Crystal	Symmetry	System	Method	Remark	Result
clean Si(001)-2×1	-	reaction GeH3C4H9(g) → GeH2C4H9* + H* (dissociative adsorption) at neighbouring atoms of two dimers in one row (bare Si and bare Si), 2.36 nm² cell	transition-state theory on rev-vdW-DF2//r²SCAN+rVV10	r2SCAN+rVV10 missed its lab check on barriers; a state with two lone dangling bonds may have a lower, spin-polarized form	log10 k for the surface reaction of the adsorbed reactant (k in s⁻¹, 400 °C) 10.2; log10 k for the surface reaction of the adsorbed reactant (k in s⁻¹, 600 °C) 10.7; log10 k for the surface reaction of the adsorbed reactant (k in s⁻¹, 800 °C) 11.0; log10 k for the surface reaction of the adsorbed reactant (k in s⁻¹, 1000 °C) 11.3
unsupported 6-cation-layer slab model of the rutile (P42/mnm) TiO$_{2}$ (100) surface	-	2×2 cell (54 Å²), 1 O on each side, each exchanged for 2 Cl	LDA on r²SCAN+rVV10 geometries	not checked against measurements; these methods wrongly put other TiO2 phases below rutile	ΔE vs. bulk rutile (P42/mnm) and free HCl, H$_{2}$O, 0 K 222.9 meV per cation
Al$_{2}$O$_{3}$ film on a cation-terminated (001) In$_{0.5}$Ga$_{0.5}$As substrate	-	Ga atom (bonded to 1 O at 1.84 Å, 1 F at 1.87 Å and 2 As at 2.45 to 2.54 Å; bonded to the added F; 0.6 Å into the In0.5Ga0.5As from the interface) at a Ga dangling bond (backed by two As and one O) with added F (charge 0; at the interface) in a stack	r²SCAN ΔSCF on HSE06 geometries	atoms' shifts narrowly missed their lab check; one small model of the interface; the alloy is an ordered stand-in	Ga 2p core-level shift relative to the mean binding energy inside defect-free In$_{0.5}$Ga$_{0.5}$As 0.03 eV
beta-gallium(III) oxide	C2/m	($\mathrm{Al_{Ga}}$–$\mathrm{Li_{Ga}}$) defect complex, charge 0, spin 1, on the Ga site with 4 O at a mean 1.84 Å and the Ga site with 6 O at a mean 2.00 Å, about C1 symmetry, nucleus: Ga with 4 O at 1.81 to 1.90 Å, 4.69 Å from the atom with the most spin	r²SCAN on HSE06 geometries	the isotropic part lacks core polarization; in a test radical the isotropic part was over 25% off the all-electron value	Fermi contact term for ⁶⁹Ga -40.6 MHz; Ga-69 dipolar hyperfine constant A$_{dip}$ (A∥ = A$_{iso}$ + 2A_dip) 0.72 MHz
a Ge dangling bond (backed by two Si and one Ge) with N in place of the Ge near the interface of SiO2 on relaxed Si0.25Ge0.75(001)	-	0.9 Å into the Si0.25Ge0.75 from interface 1	HSE06	one site in one model; not checked against measurements	passivation reaction energy (negative if exothermic) exchanging atoms with N2 molecules and Ge (Fermi level at mid-gap of Si0.25Ge0.75) -0.25 eV
tetragonal Al3 Ru2	I4/mmm	$\mathrm{Be_{Al}}$, most favorable crystallographically distinct site, rich conditions limited only by the pure elements or spontaneous vacancies, no other intermetallics or compounds included	r2SCAN	not checked against measurements	Be impurity formation energy in the Ru-rich limit, referenced to bulk Be -0.31 eV; Be impurity formation energy in the Al-rich limit, referenced to bulk Be 0.97 eV
rock-salt ZnO with 8.33% In substitution and 4.17% compensating cation vacancies (both per cation site)	-	zero external stress, random alloy modelled by one Zn$_{42}$In$_{4}$O$_{48}$ SQS	HSE06 on r²SCAN+rVV10 geometries	this method missed its lab check	calculated VBM–CBM gap (counting any defect levels) 2.61 eV
the reaction Ir(EtCp)(CO)2* → Ir(EtCp)(CO)* + CO* on Ir(111) precovered with 5.6 CO per nm²	-	1.61 nm² cell	harmonic transition-state theory on optB88-vdW//rev-vdW-DF2	the same calculation in rev-vdW-DF2 missed its lab check on clean surfaces' barriers; any barrier to entering the layer is left out; may be too fast, as any rise to the separated fragments isn't counted	log10 of the reactive sticking coefficient at 300 °C, neglecting site blocking by the layer 0.0
BN	F-43m	Sn migration by the interstitial mechanism, path: the lowest for long-range travel, charge +2	HSE06	a rival form or path lies close; not checked against measurements	lowest principal value of the elastic dipole difference, saddle point minus orientation-averaged ground state (positive = expansive) -37.3 eV; second-largest eigenvalue of the migration dipole tensor P$_{sad}$ − ⟨P$_{gs}$⟩, ground state averaged over its orientations, positive sign for dilation 5.5 eV; highest principal value of the activation elastic dipole tensor (saddle point minus orientation-averaged ground state, positive for expansion) 42.7 eV
hexagonal gallium nitride	-	($\mathrm{Be_{Ga}}$–$\mathrm{F_{i}}$) defect complex, most favourable atomic arrangement for each defect charge	HSE06	the pair may not be bound; not checked against measurements	formation energy change ΔE$_{form}$ at the VBM for defect charge -2 and a -1.5% hydrostatic change in cell volume 108 meV; formation energy change ΔE$_{form}$ at the VBM for defect charge -2 and a +1.5% hydrostatic change in cell volume -112 meV; formation energy at -2% (001) biaxial strain relative to the unstrained crystal, charge state -2, Fermi level at the valence band maximum -212 meV; formation energy at +2% (001) biaxial strain relative to the unstrained crystal, charge state -2, Fermi level at the valence band maximum -157 meV; E$_{form}$(ε = -1%) − E$_{form}$(ε = 0), uniaxial σ ∥ [100], q = -2, E$_{F}$ = E$_{V}$, lowest-energy orientation -112 meV; E$_{form}$(ε = +1%) − E$_{form}$(ε = 0), uniaxial σ ∥ [100], q = -2, E$_{F}$ = E$_{V}$, lowest-energy orientation -63 meV
hexagonal hafnium	P6$_{3}$/mmc	migration of the Ni interstitial	r2SCAN	-	Ni magnetic moment at the saddle point 0 μB; relaxation volume ΔV$_{rel}$ at the transition state 15.8 Å³; minimum Ni-Hf distance at the transition state 2.22 Å
V_P near the HfO$_{2}$/InP(001) interface with In termination	-	2.0 Å into the InP from interface 2, the lower cation-terminated (001) face of InP against HfO2, at a site bonded to 4 In	r2SCAN	one site in one model; one charge is only metastable; the defect moves or rebonds away from this site; includes a wider rearrangement of the stack; not converged with the cell's size; the same calculation in HSE06 missed its lab check	trap energy E$_{T}$ − E$_{V}$ for the -1/-3 transition, with respect to the InP valence band 1.38 eV; trap energy E$_{T}$ − E$_{V}$ for the -3/-4 transition, with respect to the InP valence band 1.91 eV
Cl on O's site in amorphous In-Ga oxide (In:Ga = 1:5)	-	at an O site originally bonded to Ga at 1.85 Å, Ga at 1.86 Å, In at 2.18 Å	DD-PBE0	a learned potential made the glass; not checked against measurements; one site in one model	Fermi level, counted upwards from the conduction band minimum, at which the ion takes two electrons and parts into a neutral O vacancy and a distant ion (charge +1) -0.22 eV
the reaction ScI3* → ScI2* + I* on Al/Sc-terminated Al3Sc(111) precovered with 8.6 CH3 per nm²	-	1.16 nm² cell	r²SCAN+rVV10//rev-vdW-DF2	the same calculation in rev-vdW-DF2 missed its lab check on clean surfaces' barriers	energy barrier for the surface reaction from the adsorbed initial state 1.64 eV; transition-state energy relative to the gas-phase reactant 0.09 eV
SiO$_{2}$ on Si$_{0.75}$Ge$_{0.25}$(110) pseudomorphic to Si	-	O atom (bonded to 1 H at 0.97 Å and 2 Si at 1.74 to 1.87 Å; bonded to the added H; 1.0 Å into the amorphous SiO2 from the interface) at interstitial H (charge +1; 1.2 Å into the amorphous SiO2 from the interface) in a stack	r²SCAN ΔSCF on HSE06 geometries	atoms' shifts narrowly missed their lab check; one small model of the interface	E$_{B}$(O 1s, with defect) − E$_{B}$(O 1s, same atom without defect) 3.30 eV
initially bare cubic TaN(100), then modified (N replaced by 3 F: 2.6 per nm²)	-	recoil ejection of F from the surface, outermost F atom with 1 F-Ta bond to the surface, 6.487 eV recoil along the outward surface normal, 0.77 nm² cell, 0 K, single trajectory	r²SCAN molecular dynamics	the fragment may still share charge with the slab where its flight was stopped	ΔE$_{pot}$ at 6.93 fs 1.51 eV; ΔE$_{pot}$ at 15.22 fs 3.22 eV; ΔE$_{pot}$ at 23.66 fs 4.18 eV; ΔE$_{pot}$ at 35.86 fs 4.80 eV; ΔE$_{pot}$ at 49.9 fs 5.08 eV
α-quartz germania	P3$_{1}$21	($\mathrm{Al_{Ge}}$–$\mathrm{P_{Ge}}$) defect complex, charge 0, C1 symmetry, local vibrational mode: the 8th highest of 12, in a phonon gap	r2SCAN	-	fraction of the mode's kinetic energy localized on the defect's Al atom 0.02
•N≡Al2Ga dangling bond with an added F, near the interface of SiO$_{2}$ on polar-face Al$_{0.25}$Ga$_{0.75}$N	-	N-face Al$_{0.25}$Ga$_{0.75}$N(000-1)/SiO$_{2}$, interface no. 2, 1.0 Å on the Al$_{0.25}$Ga$_{0.75}$N side	HISS	one site in one model; the site was built around H, so may be tight; a lower structure may be missing; the passivant doesn't stay bonded at the defect; the defect moves or rebonds away from this site; not checked against measurements	energy of reaction for passivation, with the atomic chemical potential fixed by F$_{2}$ molecules and E$_{F}$ at the centre of the Al$_{0.25}$Ga$_{0.75}$N band gap (negative if energy is released) -1.27 eV; defect passivation reaction energy from HF evolving 1/2 H$_{2}$, exothermic negative, E$_{F}$ at midgap of Al$_{0.25}$Ga$_{0.75}$N 1.77 eV
SiH$_{2}$CH$_{2}$CHCH$_{2}$(ads) → CH$_{2}$CHCH$_{2}$(ads) + SiH$_{2}$(ads) on NiSi(010) (Ni–Si termination, axis order b < a < c)	-	-	RPBE//rev-vdW-DF2	-	energy barrier for the surface reaction from the adsorbed initial state 0.87 eV
monoclinic HfO2	P21/c	La on Hf's site next to Sn on Hf's site, charge 0, spin 1/2, about C1 symmetry, nucleus: Hf with 7 O at 2.00 to 2.34 Å, 2.17 Å from the atom with the most spin	HSE06	the isotropic part lacks core polarization	¹⁷⁷Hf Fermi contact hyperfine interaction -23.4 MHz; dipolar ¹⁷⁷Hf hyperfine coupling constant T (A∥ = a$_{iso}$ + 2T) -0.81 MHz
decomposition of SiH$_{3}$CH$_{3}$* to CH$_{3}$* + SiH$_{3}$* on Si-terminated NbSi$_{2}$(10-12) with an overlayer of 13.7 Si atoms nm⁻²	-	supercell area of 1.53 nm²	optB88-vdW//rev-vdW-DF2	not checked against measurements; the surface itself rearranges; the layer rearranges into a higher form than its reference, and a lower one may exist; the layer has a lower arrangement that the search missed	ΔE of reaction with adsorbates at infinite separation -0.98 eV
Si$_{0.5}$Ge$_{0.5}$(100) with each dimer bearing OH at its Si end and H at its Ge end, on alternating sides from dimer to dimer along the row	-	band of the C-H stretch of CH3 bonded to N (one mode per cell) at the reacting site after the step O-H* + Hf(NMe2)4 → O-Hf(NMe2)3* + HNMe2, 1.2 nm² surface cell	PBEsol	not checked against measurements; one random arrangement of the alloy; the product may have lower forms	out-of-plane IR intensity per cell 12 km/mol
aqueous reaction with reactants HBr and Se(GeH$_{3}$)(GeH$_{2}$OH) and products SeH(GeH$_{3}$) and GeH$_{2}$Br(OH)	-	undissociated species, c = 1 mol/L, pure H2O as implicit solvent only	ωB97M-V/C-PCM//B3LYP-D4	checked against only a few measurements	free energy of reaction ΔG$_{r}$ (T = 25 °C) -25.5 kJ mol⁻¹
α-quartz SiO2(10-10) with 7.6 vicinal silanols per nm², after adsorbing 4.6 HF per nm²	-	removal of one surface atom as SiF4(g), 1.31 nm² supercell	r²SCAN+rVV10	not checked against measurements; an upper bound	E$_{removal}$ (easiest site found, any ligands from the surface) 2.93 eV
amorphous HfO$_{2}$/amorphous In$_{3}$GaZn$_{2}$O$_{8}$ heterostructure	-	O atom (bonded to 3 Hf at 2.04 to 2.31 Å; 5.0 Å from the defect's centre; 4.2 Å into the amorphous HfO2 from the interface) at an O vacancy (charge 0; 0.4 Å into the amorphous HfO2 from the interface) in a stack	HSE06 ΔSCF	atoms' shifts narrowly missed their lab check; one small model of the interface	E$_{B}$(O 1s, with defect) − E$_{B}$(O 1s, same atom without defect) 0.06 eV
the reaction ZrI4(g) + 4 SiH4(g) → ZrSi2(s) + 2 SiI2(g) + 8 H2(g)	-	-	r²SCAN+rVV10//rev-vdW-DF2	this method missed its lab check, putting depositions too far uphill	ΔE$_{rxn}$ (electronic) 3.41 eV; Gibbs reaction energy at 200 °C, all gases at 1 bar each 0.35 eV; Gibbs reaction energy at 300 °C, all gases at 1 bar each -0.21 eV; Gibbs reaction energy at 400 °C, all gases at 1 bar each -0.80 eV
4H-SiC	P63mc	Ta on Si's site, 4H polytype, charge 0, spin 1/2, on the quasi-cubic site of Si, about C1 symmetry, nucleus: C with 3 Si at 1.87 to 1.88 Å and 1 Ta at 2.12 Å, 2.12 Å from the atom with the most spin	r²SCAN on HSE06 geometries	not fully relaxed; in a test radical the isotropic part was over 25% off the all-electron value	isotropic ¹³C hyperfine coupling constant -11.9 MHz; ¹³C anisotropic hyperfine parameter b (A∥ = a + 2b) 1.17 MHz
Al on Si's site with added H near the interface of nitrided SiO2 on the polar faces of 4H-SiC	-	5.8 Å from interface 1 into the 4H-SiC, Si-face (0001) 4H-SiC in contact with nitrided SiO$_{2}$	TASK	one site in one model; one charge is only metastable; the same calculation in HSE06 missed its lab check	thermodynamic charge-state transition energy (+1/0) measured from the valence band top of 4H-SiC -0.24 eV; thermodynamic charge-state transition energy (0/-1) measured from the valence band top of 4H-SiC 3.26 eV
Hf(NH3)CpCl3 adsorbed on Hf/N-terminated HfN(100)	-	-	RPBE//rev-vdW-DF2	the same calculation in rev-vdW-DF2 missed its lab check; an adsorbate's ring lies on the surface, and has nearly left its metal	formation energy (reference states: Hf(s), CH$_{4}$(g), HCl(g), NH$_{3}$(g), H$_{2}$(g)) -0.54 eV
zincite (zinc oxide)	-	$\mathrm{Rh_{Zn}}$, q = +2, S = 1/2, approximate Cs symmetry	PBEsol on HSE06 geometries	-	net unpaired spin on all oxygen atoms combined 0.38 electrons; net unpaired spin on all rhodium atoms combined 0.56 electrons; net unpaired spin on all zinc atoms combined 0.05 electrons
tetragonal iridium oxide	P4$_{2}$/mnm	$\mathrm{Rh_{Ir}}$	r2SCAN	-	Bader charge on Rh 1.60 e; magnetic moment on the Rh atom 0 μB; V$_{rel}$ -0.8 Å³; closest Rh-O contact 1.98 Å
periclase (magnesium oxide)	-	($\mathrm{Ga_{Mg}}$–$\mathrm{Ga_{Mg}}$) defect complex, most favourable atomic arrangement for each defect charge	HSE06	the pair may not be bound; not checked against measurements	formation energy change ΔE$_{form}$ at the VBM for defect charge -2 and a -1.5% hydrostatic change in cell volume 468 meV; formation energy change ΔE$_{form}$ at the VBM for defect charge -2 and a +1.5% hydrostatic change in cell volume -457 meV; formation energy shift for q = -2 at E$_{F}$ = E$_{V}$ under -2% in-plane biaxial strain on (001), energetically preferred orientation 705 meV; formation energy shift for q = -2 at E$_{F}$ = E$_{V}$ under +2% in-plane biaxial strain on (001), energetically preferred orientation -892 meV; E$_{form}$(ε = -1%) − E$_{form}$(ε = 0), uniaxial σ ∥ [110], q = -2, E$_{F}$ = E$_{V}$, lowest-energy orientation 91 meV; E$_{form}$(ε = +1%) − E$_{form}$(ε = 0), uniaxial σ ∥ [110], q = -2, E$_{F}$ = E$_{V}$, lowest-energy orientation -343 meV